{"compound": "a 4-atom Mo cluster on Si(111), with one CH3 on each top Si atom", "system": "lowest form found, unreacted with the surface", "method": "r2SCAN+rVV10", "remark": "this method missed its lab check; rests on an intact structure that is metastable against reacting with the surface", "formation energy per atom relative to the bulk metal [eV]": 3.85, "cohesive energy per atom of the adsorbed cluster, including its bonding to the surface, vs. free atoms (positive = bound) [eV]": 2.14, "energy cost of dividing into two surface-bound clusters with 2 and 2 atoms [eV]": 2.63}
{"compound": "a 4-atom Ta cluster on bare monoclinic HfO2(-111)", "system": "lowest form found, unreacted with the surface", "method": "r2SCAN+rVV10", "remark": "this method missed its lab check", "formation energy per atom relative to the bulk metal [eV]": 2.54, "cohesive energy per atom of the adsorbed cluster, including its bonding to the surface, vs. free atoms (positive = bound) [eV]": 5.76}